Calculations on dolomite-type SrMgC2O6 with HSE06 yield a density ρ of 3.329 g cm⁻³, a nearest-neighbor distance averaged over all atoms of 1.491 Å, an a-axis length of 4.914 Å, a lattice constant c of 16.60 Å and a mean distance between the magnesium site and the 6 closest atoms of 2.080 Å.
Calculations on RbCl2 (#139) with GW (G₀W₀@r2SCAN) yield a theoretical band gap of 6.12 eV.